Simulation summary

We ran the calculation of canting by spin-orbit coupling (symmetry alone) on La3MnFeS7 (space group P63) and found that its canting angle is 0.00 degrees, its weak ferromagnetic component of the moment per magnetic ion is 0.000 μ_B and its weak magnetic polarization (μ0M) is 0 mT.